DFT results

Calculations on a carbon-on-phosphorus substitution in MgP2 (P4_32_12, No. 96) (8b position, fractional coordinates 0.02, 0.02, 0.63) with r2SCAN with HSE06 band edges yield a N_unpaired (q = +1) of 0.00, a N_unpaired (q = 0) of 1 and a N_unpaired (q = -1) of 0.00.